Simulation summary

At the SCAN0 level, In2Ga2Al2Sb5As (P1) (remark: doubtful: it includes the strain energy of another functional's geometry) shows an E_mix (ref. InGaAlAs₃ and InGaAlSb₃, both Cc) of 8.769 meV/atom.